Task: estimate the r²SCAN result for ZrCoNi4 [#216].
Answer: net magnetization 0.44 μB per atom

Task: estimate the r²SCAN result for Y8Ge5S [#82].
Answer: net magnetization 0.14 μB per atom